First-principles data

compound, space group, system, theory, result
cubic HgZrF₆, No. 225, -, DFT-r2SCAN, mean Bader basin volume (Hg) 18.5 Å³; mean Bader basin volume (Zr) 9.9 Å³; mean Bader basin volume (F) 17.0 Å³
orthorhombic In₃Te, No. 74, -, DFT-HSE06, calculated band gap 0.00 eV
hexagonal Ta₂SnB, No. 194, 119Sn Mössbauer spectrum, DFT-r2SCAN, isomer shift against CaSnO3 or SnO2 (Sn) 1.86 mm/s; quadrupole splitting (Sn) 2.02 mm/s; field gradient Vzz (Sn) -24.3 ×10²¹ V/m²; field gradient's asymmetry (Sn) 0.00
tetragonal CaLaBiO, No. 129, -, r2SCAN+rVV10, field gradient Vzz (Ca) -3.74 ×10²¹ V/m²; field gradient's asymmetry (Ca) 0.00; quadrupole coupling size (Ca) 3.68 MHz; highest NQR line (Ca) 0.790 MHz; field gradient Vzz (La) 9.44 ×10²¹ V/m²; field gradient's asymmetry (La) 0.00
orthorhombic BaBiSb, No. 63, -, r2SCAN+rVV10, absorption of a small sphere in water (400 to 700 nm) 25 μm²/μm³; absorption of a small sphere in water (700 to 1350 nm) 6.5 μm²/μm³
orthorhombic Ba₃Cu₂Sn₇, No. 65, -, DFT-r2SCAN, reflectance (450 nm) 51 %; reflectance (550 nm) 58 %; reflectance (633 nm) 61 %; reflectance (650 nm) 61 %
monoclinic RbKCuBr₄, No. 11, -, DFT-HSE06, calculated least direct gap 1.85 eV
GdBN2, R-3c, -, DFT-r2SCAN, hole mass (in the ab plane) 2.5 m_e; hole mass (along c) 1.2 m_e
monoclinic Rb₂LiRuBr₆, No. 12, -, r2SCAN+rVV10, quadrupole coupling size (Li) 0.016 MHz; highest NQR line (Li) 0.008 MHz; field gradient Vzz (Ru) 17.2 ×10²¹ V/m²; field gradient's asymmetry (Ru) 0.36; quadrupole coupling size (Ru) 191 MHz; highest NQR line (Ru) 55.9 MHz
monoclinic LiAgV₂O₄F₄, No. 13, -, DFT-r2SCAN, gap slope with pressure -39.3 meV/GPa; calculated gap slope with log volume 2.45 eV; calculated least direct gap slope with log volume 2.39 eV; hydrostatic bulk modulus 62.3 GPa
monoclinic Rb₂SiS₃, No. 12, -, r2SCAN+rVV10, mean Bader charge (Rb) 0.83 e; mean Bader charge (Si) 2.68 e; mean Bader charge (S) -1.45 e
orthorhombic Sc₄NiTe, No. 62, -, DFT-r2SCAN, nearest neighbours (Sc–Ni) 2.62 Å; nearest neighbours (Sc–Te) 2.98 Å
orthorhombic magnesium heptaboride, No. 74, -, DFT-r2SCAN, bulk modulus 190 GPa
monoclinic K₃Pr₂SmO₆, No. 12, -, r2SCAN shifted to the HSE06 gap, refractive index at long wavelengths 1.84; electronic permittivity 3.38; refractive index at 589 nm 1.87; birefringence at long wavelengths 0.092; birefringence at 589 nm 0.100; Abbe number 36
cubic ScNiRuSn, No. 216, -, DFT-r2SCAN, states at the Fermi level 0.38 per eV per atom
trigonal ZnPtSbO₆, No. 163, -, DFT-r2SCAN, Curie temperature 121 K; mean field temperature 174 K; Curie Weiss temperature 174 K; magnon bandwidth 140 meV
tetragonal Sr₃TiIrO₇, No. 107, -, DFT-r2SCAN, net spin moment (with spin-orbit coupling) 0.55 μB per formula unit
monoclinic TiVMn₂As₄, No. 10, -, DFT-HSE06, calculated band gap 0.00 eV
tetragonal NiPt₃Cu₂, No. 123, -, DFT-r2SCAN, elastic constant (C11) 340 GPa; elastic constant (C12) 146 GPa; elastic constant (C13) 189 GPa; elastic constant (C33) 249 GPa; elastic constant (C44) 102 GPa; elastic constant (C66) 65.2 GPa
rhombohedral Ir₂CuSn₄, No. 166, -, DFT-r2SCAN, states at the Fermi level per eV per atom of its element (Ir 5d) 0.41; states at the Fermi level per eV per atom of its element (Cu 3d) 0.12; states at the Fermi level per eV per atom of its element (Sn 5s) 0.059; states at the Fermi level per eV per atom of its element (Sn 5p) 0.32
cubic Ba₂GaSbO₆, No. 225, -, DFT-r2SCAN, gap slope with pressure 72.3 meV/GPa; calculated gap slope with log volume -11.5 eV; calculated least direct gap slope with log volume -11.5 eV; hydrostatic bulk modulus 159 GPa
hexagonal Y₃Mg₃CuAgGa, No. 174, -, DFT-r2SCAN, plasma frequency 3.02 eV; rms Fermi velocity 3.32 ×10⁵ m/s; resistivity times mean free path 19.1 ×10⁻¹⁶ Ω m²; lowest plasma frequency 2.61 eV; highest plasma frequency 3.70 eV; resistivity times mean free path along best axis 11.9 ×10⁻¹⁶ Ω m²
tetragonal TiCo₂Pt, No. 123, -, DFT-r2SCAN, energy of formation -0.49 eV/atom
monoclinic cesium dihydrogen phosphite, No. 14, -, DFT-r2SCAN, mean Bader charge (Cs) 0.91 e; mean Bader charge (H) 0.03 e; mean Bader charge (P) 3.65 e; mean Bader charge (O) -1.54 e
tetragonal Pd₆AgSb, No. 123, -, DFT-r2SCAN, "electrons per atom (filled shells, Pd 4d) 9.4; band centre from the Fermi level (filled shells, Pd 4d) -2.49 eV; electrons per atom (filled shells, Ag 4d) 9.8; band centre from the Fermi level (filled shells, Ag 4d) -4.31 eV; electrons per atom (filled shells, Sb 5s) 1.6; band centre from the Fermi level (filled shells, Sb 5s) -9.88 eV"
Sr2Pd3, Immm, -, DFT-r2SCAN, shear modulus 25.1 GPa; Young's modulus 67.0 GPa; Poisson ratio 0.33; density 7.04 g/cm³; hydrostatic bulk modulus 66.1 GPa; universal anisotropy index 1.1
monoclinic CsMnP₄O₁₂, No. 4, -, r2SCAN+U, mean spins with what they induce (Mn) 4 μB
monoclinic Y₂CuSe₄, No. 11, -, DFT-r2SCAN, plasma frequency 3.32 eV; rms Fermi velocity 11.7 ×10⁵ m/s; resistivity times mean free path 51.9 ×10⁻¹⁶ Ω m²; lowest plasma frequency 0.15 eV; highest plasma frequency 5.75 eV; resistivity times mean free path along best axis 17.3 ×10⁻¹⁶ Ω m²
rhombohedral La₈As₃NSe₄, No. 166, -, r2SCAN+rVV10, width of hyperbolic range 0.00 eV; mean interband ε2 from 800 to 2500 nm 6.9
Yb4Os6O19, I23, -, DFT-r2SCAN, mean Bader basin volume (Yb) 14.0 Å³; mean Bader basin volume (Os) 10.4 Å³; mean Bader basin volume (O) 12.4 Å³
cubic erbium phosphide, No. 225, -, DFT-r2SCAN, mean Bader charge (Er) 1.79 e; mean Bader charge (P) -1.79 e
Sr2VF6, P21/c, -, r2SCAN+U, mean spins with what they induce (V) 3 μB